Computed values

When ThNI (space group P4/nmm) is calculated with r2SCAN+rVV10, the theoretical density is 7.92 g cm⁻³, the decomposition energy ΔEd (compound minus competing phases) is -370 meV per atom and the E_coh per atom is 6.26 eV/atom.
We ran r2SCAN+rVV10 on Tl2I4O3 (space group Cm) and found that its theoretical density is 6.15 g cm⁻³, its decomposition energy ΔEd (compound minus competing phases) is 42 meV per atom and its E_coh per atom is 2.58 eV/atom.
When Li2PdNbO2 (space group P-6m2) is calculated with DFT (r2SCAN), the theoretical density is 5.81 g cm⁻³, the E_coh per atom is 4.98 eV/atom and the electronic density of states at the Fermi level N(EF) is 0.221 per eV per atom.
When KCuHfTeS2 (space group Cmcm) is calculated with DFT (r2SCAN), the theoretical density is 5.16 g cm⁻³, the decomposition energy ΔEd (compound minus competing phases) is 37 meV per atom and the E_coh per atom is 4.47 eV/atom.
We ran DFT (r2SCAN) on Ba3Rh(CN)3 (space group P63/m) and found that its theoretical density is 4.55 g cm⁻³, its decomposition energy ΔEd (compound minus competing phases) is -94 meV per atom and its E_coh per atom is 5.62 eV/atom.
When zinc-blende GaP (space group F-43m) is calculated with r2SCAN+D4, the theoretical density is 4.18 g cm⁻³ and the decomposition energy ΔEd (compound minus competing phases) is -446 meV per atom. Measurements on it find a density of 4.13 g/cm³ (theoretical density).
When MgGa2As2S4 (space group R-3m) is calculated with optB86b-vdW, the theoretical density is 3.77 g cm⁻³ and the decomposition energy ΔEd (compound minus competing phases) is 12 meV per atom.
We ran DFT (PBE) on BaCO3 (space group P63mc) and found that its theoretical density is 4.17 g cm⁻³, its decomposition energy ΔEd (compound minus competing phases) is 22 meV per atom and its E_coh per atom is 6.09 eV/atom. Measurements on BaCO3 (Pnma) find a density of 4.29 g/cm³ (293 K).